Computed values

At the HSE12s+SOC level, the (010) surface of ZnBi2O4 [C2/m] (6.8 Å film) shows an ionization potential (IP) of 6.38 eV.
At the r²SCAN+SOC level, the point defect W_Ti (site 1 of 3) in HfTi3C2As2 [#156] (1 in 12) (remark: doubtful: it includes the strain energy of another functional's geometry) shows an energy of substitution of 1.40 eV.
At the PET-MAD-S 1.6 (machine-learned potential) level, TiPtCu4 [#216] shows a K_0 of 159 GPa.
According to HSE06, the (010) surface of Pd5Se [C2/m] (6.5 Å film) has a work function φ of 5.05 eV.
According to HSE06, the SrAuSbTe3(010) surface [#11] (8.8 Å film) has a CBM depth below vacuum of 3.57 eV.
At the r2SCAN level, a thin (100)-oriented layer of CaMg2Cu4 (about 8 Å thick (on the ordered crystal's own axes)) shows a work function φ of 3.91 eV.
According to SG4, the NbRuNiAl(110) surface [#216] (10.7 Å film) has a DOS within ~0.2 eV of E_F of 0.887 states/eV per atom.
According to HSEsol, the lanthanum orthotantalate(101) surface [#88] (9.7 Å film) has a CBM depth below vacuum of 0.89 eV.
According to PBEsol, Sr substituting for La in La2Ni2GeAs [P-6m2] (1 in 8) has a DOS within ~0.4 eV of E_F of 0.729 states/eV per atom.
According to r2SCAN, the point defect Ni_Ta in TiAl3-type TaPd3 (1 in 9) has an energy of substitution of 1.79 eV.
According to HSE06, a neutral He interstitial in SrPdZnGe2 [I-4m2] (25-atom cell) has a DOS within ~0.4 eV of E_F of 0.264 states/eV per atom.
At the r2SCAN level, MgCu2TiS4 [#82] (remark: doubtful) shows a directionally averaged hole effective mass (harmonic mean) of 1.314 m0.